First-principles data

| formula | space group | system | method | remark | surface energy per unit area [J/m2] | observed |
|---|---|---|---|---|---|---|
| CrB₄ | #71 | (110) face, t_film = 4.9 Å | DFT-PBEsol | doubtful | 2.74 | - |
| SnZnO₃ | #12 | (001) face, t_film = 5.9 Å | DFT (r2SCAN) | - | 0.83 | - |
| ZrO₂ | #137 | (100) face, t_film = 9.0 Å | DFT (r2SCAN) | doubtful: it includes the strain energy of another functional's geometry | 1.62 | ZrO2 (tetragonal, P42/nmc): mean surface energy = 0.9 J/m² (powder, nanostructure, surface enthalpy, nanocrystalline, area from XRD crystallite size, oxide melt solution calorimetry) |
| TaTlS₃ | #62 | (010) face, t_film = 7.1 Å | PET-OMat-S (machine-learned potential) | - | 0.11 | - |
| SnCu₃ | #194 | (0001) face, t_film = 8.5 Å | LDA (VWN) | doubtful: it includes the strain energy of another functional's geometry | 1.30 | - |
| galena (PbS) | - | (110) face, t_film = 8.5 Å | WC | doubtful: it includes the strain energy of another functional's geometry | 0.46 | - |
| B2 NiAl | Pm-3m | (110) surface, 8.1 Å film | DFT-PBE | doubtful: it includes the strain energy of another functional's geometry | 1.56 | - |
| orthorhombic ZnSiN₂ | #33 | (010) face, t_film = 12.6 Å | DFT-PBE | - | 1.91 | - |
| Mo₆W | #12 | (001) face, t_film = 5.2 Å | RPBE | doubtful: it includes the strain energy of another functional's geometry | 3.08 | - |
| NiPtCo | #156 | (11-20) face, t_film = 3.9 Å | MACE-MPA-0 (machine-learned potential) | - | 2.08 | - |
| SnCdTe₂ | #166 | (11-20) face, t_film = 6.7 Å | WC | doubtful: it includes the strain energy of another functional's geometry | 0.45 | - |
| Heusler InCu₂Lu | #225 | (110) face, t_film = 6.8 Å | PET-OMat-S (machine-learned potential) | - | 1.16 | - |